DFT results

surface-hydroxylated α-Al2O3(0001) with bridge-bonded OH at an areal density of 15.3 nm⁻², band of the O-H stretch of hydrogen-bonded OH bonded to two Al (one mode per cell) at the reacting site before the step O-H* + O-SiMe2(NMe2)* → (O)2SiMe2* + HNMe2 (earlier: SiMe2(NMe2)2 binds at O-H and loses NMe2 as HNMe2), 1.4 nm² cell by DFT (PBEsol) (remark: not checked against measurements) → infrared band strength per cell for out-of-plane polarisation 120 km/mol
hydroxylated (101) face of α-cristobalite SiO2 with 4.9 OH nm⁻² present as single silanols, band of the O-H stretch of weakly hydrogen-bonded OH bonded to Si (the higher in wavenumber of 2 such; 3 modes per cell) at the reacting site after the step O-SiMe3* + [AlMe2(OiPr)]2 → O-Al2Me3(OiPr)2* + SiMe4 (earlier: SiMe3(NMe2) binds at O-H and loses NMe2 as HNMe2), 1.6 nm² cell by r²SCAN+rVV10 (remark: not checked against measurements; the product may have lower forms) → infrared band strength per cell for out-of-plane polarisation 76 km/mol
bare Al(111), band of the bend of CH bonded to Al and two C (mixed with the bend of CH bonded to two C; one mode per cell) at the reacting site after the step RuCp2 → Ru(C5H5)* + C5H5*, 1.1 nm² cell by r²SCAN+rVV10 (remark: not checked against measurements; the product may have lower forms) → infrared band strength per cell for out-of-plane polarisation 0.0 km/mol
Si0.5Ge0.5(100)-(2×1):H (one H bonded to each dimer atom), band of the wag of CH2 bonded to C and N (3 modes per cell) at the reacting site after the step Si-H* + Hf(NEtMe)4 → Si-Hf(NEtMe)3* + HNEtMe, 1.2 nm² cell by DFT (PBEsol) (remark: not checked against measurements; one random arrangement of the alloy; the product may have lower forms; rough, from few k-points) → IR intensity per cell summed over both in-plane directions 45 km/mol
otherwise clean Si(111)-2×2 with adatoms, band of the Ge-H stretch of GeH bonded to three Si (one mode per cell) at the reacting site before the step H* + H* → H2(g) (at an adatom and the nearest rest atom (Si-H and Ge-H)), 1.5 nm² cell by rev-vdW-DF2 (remark: not checked against measurements) → infrared band strength per cell for out-of-plane polarisation 13 km/mol
β-Si3N4(0001) covered with NH2 (6.0 nm⁻²) and NH (6.0 nm⁻²), band of the Si-N stretch of NH2 bonded to Hf and Si (3 modes per cell) at the reacting site before the step N-H* + N-Hf(NH2)3* → (N)2Hf(NH2)2* + NH3 (earlier: HfCl4 binds at N-H and loses Cl as HCl, then NH3 replaces the grafted group's Cl with NH2, releasing HCl (three times)), 1.5 nm² cell by rev-vdW-DF2 (remark: not checked against measurements) → infrared band strength per cell for out-of-plane polarisation 12 km/mol
hydroxylated m-HfO2(-111) surface (OH coverage: 2.3 nm⁻² terminal, 2.3 nm⁻² bridging), band of the antisymmetric Mo-C stretch of C bonded to Mo and O (the lower in wavenumber of 2 such; 2 modes per cell) at the reacting site after the step Mo(CO)6 → Mo(CO)5* + CO, 1.3 nm² cell by DFT (PBEsol) (remark: not checked against measurements; the product may have lower forms) → infrared band strength per cell for out-of-plane polarisation 0.7 km/mol
bare cobalt (0001) substrate, band of the Mo-O stretch of O bonded to two Co and Mo (one mode per cell) at the reacting site after the step MoO2Cl2 → MoO2Cl* + Cl*, 0.8 nm² cell by rev-vdW-DF2 (remark: not checked against measurements; the product may have lower forms) → infrared band strength per cell for out-of-plane polarisation 0.0 km/mol
bare molybdenum (110) substrate, band of the in-plane vibration of H bonded to three Mo (the highest in wavenumber of 3 such; one mode per cell) at the reacting site after the step SiH3* → SiH2* + H* (earlier: SiH4 dissociates at its bond to H), 1.1 nm² cell by rev-vdW-DF2 (remark: not checked against measurements; the product may have lower forms) → infrared band strength per cell for out-of-plane polarisation 0.2 km/mol
(2×2)-O/Ru(0001), 0.25 ML in hcp hollow sites, band of the antisymmetric C-H stretch of CH3 bonded to three Ru (one mode per cell) at the reacting site after the step AlMe3 → AlMe2* + Me*, 1.0 nm² cell by DFT (PBEsol) (remark: not checked against measurements; the product may have lower forms) → infrared band strength per cell for out-of-plane polarisation 0.1 km/mol
hydroxylated monoclinic ZrO2(-111), with 4.5 bridging OH per nm², band of the O-H stretch of OH bonded to Hf and Zr (one mode per cell) at the reacting site after the step O-HfCl3* + H2O → O-HfCl2(OH)* + HCl (earlier: HfCl4 binds at O-H and loses Cl as HCl), 1.3 nm² cell by DFT (PBEsol) (remark: not checked against measurements; the product may have lower forms; rough, from few k-points) → IR intensity per cell summed over both in-plane directions 70 km/mol
bare iridium (111) substrate, band of the Hf-Cl stretch of Cl bonded to Hf and Ir (one mode per cell) at the reacting site after the step HfCl4 → HfCl3* + Cl*, 1.0 nm² cell by DFT (PBEsol) (remark: not checked against measurements; the product may have lower forms) → infrared band strength per cell for out-of-plane polarisation 0.4 km/mol
bare tungsten (110) substrate, band of the C-C stretch of CH bonded to two C and Ru (mixed with the bend of CH bonded to two C and Ru; the higher in wavenumber of 2 such; 2 modes per cell) at the reacting site after the step RuCp2 → Ru(C5H5)* + C5H5*, 1.1 nm² cell by DFT (PBEsol) (remark: not checked against measurements; the product may have lower forms) → infrared band strength per cell for out-of-plane polarisation 0.3 km/mol
a-InGaZnO4 surface at a coverage of 6.9 OH/nm², band of the torsion of OH bonded to Ga (one mode per cell) at the reacting site before the step O-H* + SiH3(NiPr2) → O-SiH3* + HNiPr2, 1.2 nm² cell by DFT (PBEsol) (remark: not checked against measurements; one small patch, and a learned potential made the glass; rough, from few k-points) → IR intensity per cell summed over both in-plane directions 26 km/mol
MgO(111) covered with bridging OH at 13.1 per square nanometre, band of the rock of CH3 bonded to N (the 2nd highest in wavenumber of 3 such; 3 modes per cell) at the reacting site after the step O-H* + Hf(NMe2)4 → O-Hf(NMe2)3* + HNMe2, 0.9 nm² cell by rev-vdW-DF2 (remark: not checked against measurements; the product may have lower forms) → infrared band strength per cell for out-of-plane polarisation 6.2 km/mol